DFT results

F-43m 3C-SiC with Zn impurities filling 6.25% of the C sites (N_Zn = 3.0×10²¹ cm⁻³), periodic dopants in charge state q = 0, undoped lattice parameters from r2SCAN, w/o SOC by TASK on r²SCAN geometries (remark: not checked against measurements; the valence band edge is ill-defined) => calculated average energy above EV of the second-lowest majority-spin defect band in the gap 1.35 eV, calculated lower edge of the second-lowest majority-spin in-gap impurity band relative to the valence band maximum 0.95 eV, calculated second-lowest majority-spin in-gap impurity band, top above E_VBM 1.75 eV, filling of the second-lowest majority-spin impurity band in the gap 100 %, percentage of the second-lowest majority-spin gap impurity band residing on the Zn atom 29 %, projection of the second-lowest majority-spin in-gap impurity band onto the atoms adjacent to Zn 27 %
zinc-doped 4H-SiC (P6_3mc) containing 1.3×10²¹ cm⁻³ of substitutional Zn_C (2.78% of that sublattice), periodic neutral impurity centers of 3m symmetry, hexagonal site with a first shell of 4 Si, pristine r2SCAN lattice vectors, non-SOC calculation by HSE06 on r²SCAN geometries (remark: not checked against measurements; another form is close in energy, and other methods may prefer it) => calculated average energy above EV of the second-lowest majority-spin defect band in the gap 1.53 eV, calculated lower edge of the second-lowest majority-spin in-gap impurity band relative to the valence band maximum 1.26 eV, calculated second-lowest majority-spin in-gap impurity band, top above E_VBM 1.87 eV, filling of the second-lowest majority-spin impurity band in the gap 100 %, percentage of the second-lowest majority-spin gap impurity band residing on the Zn atom 27 %, projection of the second-lowest majority-spin in-gap impurity band onto the atoms adjacent to Zn 29 %
InAlP2 (P-4m2) at a substitutional C doping level of 1.4×10²¹/cm³ (12.5% of In positions), ordered alloy, periodic neutral dopants, undoped r2SCAN lattice parameters, site sym. m, w/o SOC by r²SCAN (remark: not checked against measurements; another form is close in energy, and other methods may prefer it) => calculated average energy above EV of the second-lowest majority-spin defect band in the gap 1.70 eV, calculated lower edge of the second-lowest majority-spin in-gap impurity band relative to the valence band maximum 1.25 eV, calculated second-lowest majority-spin in-gap impurity band, top above E_VBM 1.95 eV, filling of the second-lowest majority-spin impurity band in the gap 0.0 %, percentage of the second-lowest majority-spin gap impurity band residing on the C atom 13 %, projection of the second-lowest majority-spin in-gap impurity band onto the atoms adjacent to C 29 %
2H-phase WSe2 (P63/mmc) with 4.17% Mn-for-W substitution (dopant concentration 6.7×10²⁰ cm⁻³), bulk layered crystal, periodic neutral dopants, undoped r2SCAN+rVV10 lattice, site symmetry mm2, no SOC by LAK on r²SCAN+rVV10 geometries (remark: not checked against measurements; another form is close in energy, and other methods may prefer it; the valence band edge is ill-defined) => calculated average energy above EV of the second-lowest majority-spin defect band in the gap 0.82 eV, calculated lower edge of the second-lowest majority-spin in-gap impurity band relative to the valence band maximum 0.68 eV, calculated second-lowest majority-spin in-gap impurity band, top above E_VBM 0.99 eV, filling of the second-lowest majority-spin impurity band in the gap 0.0 %, percentage of the second-lowest majority-spin gap impurity band residing on the Mn atom 27 %, projection of the second-lowest majority-spin in-gap impurity band onto the atoms adjacent to Mn 28 %